Q: What does r2SCAN+rVV10 give for a C atom (in C2H6Ga; bonded to 3 H and Ga; one of 2 alike) of reacted GaMe3 (split into C2H6Ga (on O) and CH3 (on Si)) on amorphous SiO₂ with 4.1 Si-CH₃ groups/nm² (coverage 0.69 per nm²) (remark: one small patch, and a learned potential made the glass; other products may be lower)?
A: The internuclear distance of the carbon-hydrogen bond is 1.09 Å, the internuclear distance of the carbon-gallium bond is 1.94 Å and the perpendicular height above the outermost heavy atom of the adsorbate-free substrate is 1.6 Å.

Task: estimate the r2SCAN+rVV10 result for a C atom (in C2H2F3O2; bonded to H, 2 O and C) of reacted CF3COOH (turned into C2H2F3O2 (with H from the slab, on Ru)) on (0001) surface of ruthenium with every fcc hollow occupied by one hydrogen atom (coverage 0.99 per nm²) (remark: other products may be lower).
Answer: internuclear distance of the carbon-hydrogen bond 1.10 Å, minimum C–O bond length 1.38 Å, d_max(C–O) 1.41 Å, bond distance R(C–C) 1.53 Å and perpendicular height above the outermost heavy atom of the adsorbate-free substrate 2.9 Å

Task: estimate the r2SCAN+rVV10 result for a C atom (in C6H17HfN2O; bonded to 3 H and C; one of 2 alike) of the adsorbed product of the step O-Hf(NEtMe)3* + H2O → O-Hf(NEtMe)2(OH)* + HNEtMe (earlier: Hf(NEtMe)4 binds at O-H and loses NEtMe as HNEtMe) on hydroxyl-terminated α-Al₂O₃(0001) at a bridging OH coverage of 15.3 nm⁻² (coverage 0.73 per nm²) (remark: the product may have lower forms).
Answer: internuclear distance of the carbon-hydrogen bond 1.09 Å, bond distance R(C–C) 1.53 Å and perpendicular height above the outermost heavy atom of the adsorbate-free substrate 3.2 Å

Q: What does r2SCAN+rVV10 give for a C atom (in C4H11HfN2; bonded to 2 H, N and Hf) of the adsorbed product of the step O-Hf(NMe2)3* → O-Hf(NMe2)(NMeCH2)* + HNMe2 (earlier: Hf(NMe2)4 binds at O-H and loses NMe2 as HNMe2) on surface-hydroxylated m-HfO₂(1̄11) (2.3 OH_t and 2.3 OH_br per nm²) (coverage 0.76 per nm²) (remark: the product may have lower forms)?
A: The internuclear distance of the carbon-hydrogen bond is 1.09 Å, the internuclear distance of the carbon-nitrogen bond is 1.48 Å, the internuclear distance of the carbon-hafnium bond is 2.22 Å and the perpendicular height above the outermost heavy atom of the adsorbate-free substrate is 1.6 Å.

Task: estimate the r2SCAN+rVV10 result for a C atom (in C9H17HfN2; bonded to H, 2 C and Hf; one of 5 alike) of the adsorbed product of the step HfCp(NMe2)3 → Hf(C5H5)(NMe2)2* + NMe2* on clean Si(100)-p(2×2) with buckled dimers (coverage 0.85 per nm²) (remark: the product may have lower forms).
Answer: internuclear distance of the carbon-hydrogen bond 1.08 Å, lower end of the C–C bond-length range 1.41 Å, d_max(C–C) 1.42 Å, internuclear distance of the carbon-hafnium bond 2.56 Å and perpendicular height above the outermost heavy atom of the adsorbate-free substrate 1.6 Å

Q: What does r2SCAN+rVV10 give for a C atom (bonded to H and 2 C, and to Mo of the surface; C-C 1.44 to 1.46 Å, C-surface Mo 2.46 Å) of intact adsorbed PhSH on bare Mo(110) (coverage 0.89 per nm²) (remark: at best metastable, as a reacted form is lower)?
A: The internuclear distance of the carbon-hydrogen bond is 1.10 Å and the perpendicular height above the outermost heavy atom of the adsorbate-free substrate is 2.1 Å.

Q: What does r2SCAN+rVV10 give for a C atom (bonded to H, 2 C and Zr; one of 5 alike) of intact adsorbed ZrCp(NMe2)3 on adsorbate-free Ir (111) facet (coverage 0.98 per nm²) (remark: at best metastable, as a reacted form is lower)?
A: The internuclear distance of the carbon-hydrogen bond is 1.08 Å, the lower end of the C–C bond-length range is 1.40 Å, the d_max(C–C) is 1.42 Å, the internuclear distance of the carbon-zirconium bond is 2.65 Å and the perpendicular height above the outermost heavy atom of the adsorbate-free substrate is 5.2 Å.